r²SCAN+rVV10 run on Cr2 N6 Ti3 V1 [C2/m, No. 12] (remark: doubtful: the reference from which the result counts may be unsound) finished: energy of mixing from TiCrN2 and TiVN2 in the R-3m structure = 10.51 meV/atom
r²SCAN+rVV10 run on Cr1 N6 Ti3 V2 [C2/m, No. 12] (remark: doubtful: the reference from which the result counts may be unsound) finished: energy of mixing from TiCrN2 and TiVN2 in the R-3m structure = 0.413 meV/atom